Task: estimate the HSE06 result for Nb on Zr's site next to interstitial O in monoclinic ZrO2 [P21/c] (charge 0, spin 1/2, about C1 symmetry) (remark: this charge is never the stable one).
Answer: net spin magnetization summed over all Nb sites 0.00 electrons, net spin magnetization summed over all O sites 1.05 electrons and net spin magnetization summed over all Zr sites -0.05 electrons